Simulation summary

crystal	system	theory	remark	result
amorphous Ga-Zn oxide (Ga:Zn = 1:1)	Zn atom (bonded to 4 O; 3.60 Å from the defect) at an O vacancy holding one H (charge +1; as H on metal; the missing O was bonded to 2 Ga and 1 Zn; nearest metals Zn at 1.9 Å, Ga at 2.0 Å, Ga at 3.1 Å, Zn at 3.3 Å and Zn at 3.5 Å)	LAK on r2SCAN geometries	such values missed their lab check; a learned potential made the glass	nuclear quadrupole coupling constant C_Q of ⁶⁷Zn 25.8 MHz
gaseous LaCp2Br⁺	doublet, cation of: bromobis(cyclopentadienyl)lanthanum	ωB97X-D3(BJ)	-	zero-point energy correction 4.569 eV
gas-phase silylation Ir(acac)(CO)2 + Si2Cl6 → Ir(SiCl3)(CO)2 + SiCl3OC(CH3)(CHC(CH3)(O))	acac: acetylacetonate	r2SCAN-D4//ωB97X-D3(BJ)	not checked against measurements; part of the path wasn't followed, so the barrier may be higher	ΔH‡(298 K) relative to separated reactants on the singlet surface 143.2 kJ/mol
wurtzite GaN with Mg on 12.5% of the cation sites and Ge on 12.5% of the cation sites	stress-free, one quasi-random Ga36Mg6Ge6N48 cell, uniform polarization reversal through the layered hexagonal structure	r2SCAN+rVV10	this method missed its lab check; real films switch at far lower fields	intrinsic coercive field from max. dE/dP along the path, forward switching 40.0 MV/cm; intrinsic E$_{c}$ from the steepest slope of the path (backward) 40.1 MV/cm
gas-phase dissociative electron attachment e⁻ + MgCp(OtBu) → Mg(OtBu)⁻ + Cp	-	ωB97M-V//ωB97X-D3(BJ)	not checked against measurements	thermochemical reaction threshold ΔE(0 K) 2.27 eV
α-cristobalite SiO2(101) with 4.9 single silanols per nm²	O atom (in CH5O3Si; bonded to O and Si) of the adsorbed product of the step O-SiH2Me* + O3 → O-SiHMe(OOOH)* (earlier: SiH3Me binds at O-H and loses H as H2), coverage 0.61 per nm²	PBEsol ΔSCF on r2SCAN+rVV10 geometries	its lab check passed, but had no case like this; the product may have lower forms	binding energy E$_{b}$ of the oxygen 1s level with respect to the vacuum level of the surface without adsorbates (calibrated to one measured line) 538.59 eV; O 1s chemical shift referenced to the substrate's own O 1s line 0.65 eV
Si dangling bond back-bonded to three O atoms near the interface of SiO$_{2}$ on Si$_{0.5}$Ge$_{0.5}$(001) strained to Si	3.6 Å into the amorphous SiO2 from interface 2, total charge 0, reaction: Si-H + H2O → Si-OH + H2	r2SCAN	one path at one site in one model; an end point may not be fully relaxed; the products have a lower arrangement; not checked against measurements	energy of the transition state relative to the final state 2.00 eV; energy of reaction (final minus initial state) -0.49 eV
3C-GaP	defect pair of P-site N and the Ga vacancy, charge -2, spin 1/2, about C1 symmetry, nucleus: N with 3 Ga at 1.91 Å, part of the defect, 4.11 Å from the atom with the most spin	HSE06	-	¹⁴N Fermi contact hyperfine constant -0.16 MHz; ¹⁴N anisotropic hyperfine constant b (A∥ = a + 2b) 0.13 MHz; ¹⁴N quadrupole coupling constant e²qQ/h -3.55 MHz; EFG asymmetry parameter η 0.03; spin density integrated over the atom's Voronoi cell 0.003 electrons; p-projected spin magnetization within the atom's PAW sphere 0.001 electrons